Crystal & Space group & Case & Theory & Remark & Result \\
\hline
BaZnF$_{4}$ & Cmc2$_{1}$ & p-type conduction & r²SCAN+SOC & - & peak relaxation-time-normalized power factor at 300 K 30 ×10¹⁰ W/(m K² s); peak relaxation-time-normalized power factor at 600 K 39 ×10¹⁰ W/(m K² s); peak relaxation-time-normalized power factor at 900 K 41 ×10¹⁰ W/(m K² s) \\
BaSr$_{2}$GaO$_{4}$F & I4/mcm & conduction electrons & HSE06+SOC & - & peak relaxation-time-normalized power factor at 300 K 2.6 ×10¹⁰ W/(m K² s); peak relaxation-time-normalized power factor at 600 K 7.0 ×10¹⁰ W/(m K² s); peak relaxation-time-normalized power factor at 900 K 13 ×10¹⁰ W/(m K² s) \\
La$_{2}$B$_{4}$O$_{9}$ & P-1 & p-type conduction & r²SCAN+SOC & The holes are so heavy that they may hop rather than move in bands, which the calculation assumes & peak relaxation-time-normalized power factor at 300 K 6.2 ×10¹⁰ W/(m K² s); peak relaxation-time-normalized power factor at 600 K 5.9 ×10¹⁰ W/(m K² s); peak relaxation-time-normalized power factor at 900 K 7.0 ×10¹⁰ W/(m K² s) \\
SrSnSiO$_{5}$ & C2/c & conduction electrons & HSE06+SOC & - & peak relaxation-time-normalized power factor at 300 K 2.7 ×10¹⁰ W/(m K² s); peak relaxation-time-normalized power factor at 600 K 7.4 ×10¹⁰ W/(m K² s); peak relaxation-time-normalized power factor at 900 K 13 ×10¹⁰ W/(m K² s) \\
CsNdO$_{2}$ & P6$_{3}$/mmc & conduction electrons & r²SCAN+SOC & - & peak relaxation-time-normalized power factor at 300 K 11 ×10¹⁰ W/(m K² s); peak relaxation-time-normalized power factor at 600 K 32 ×10¹⁰ W/(m K² s); peak relaxation-time-normalized power factor at 900 K 55 ×10¹⁰ W/(m K² s) \\
Na2MgB4N4H20 & I41/a & holes & HSE06+SOC & The holes are so heavy that they may hop rather than move in bands, which the calculation assumes & peak relaxation-time-normalized power factor at 300 K 11 ×10¹⁰ W/(m K² s); peak relaxation-time-normalized power factor at 600 K 14 ×10¹⁰ W/(m K² s); peak relaxation-time-normalized power factor at 900 K 13 ×10¹⁰ W/(m K² s) \\
SrB$_{2}$S$_{4}$ & P2$_{1}$/c & p-type conduction & HSE06+SOC & - & peak relaxation-time-normalized power factor at 300 K 15 ×10¹⁰ W/(m K² s); peak relaxation-time-normalized power factor at 600 K 20 ×10¹⁰ W/(m K² s); peak relaxation-time-normalized power factor at 900 K 21 ×10¹⁰ W/(m K² s) \\
Sr$_{2}$Zn$_{2}$O$_{2}$SeS & P3m1 & p-type conduction & r²SCAN+SOC & - & largest ratio of power factor to scattering time at 300 K with a thermopower of at least 100 μV/K in magnitude 3.6 ×10¹⁰ W/(m K² s); largest ratio of power factor to scattering time at 600 K with a thermopower of at least 100 μV/K in magnitude 9.7 ×10¹⁰ W/(m K² s) \\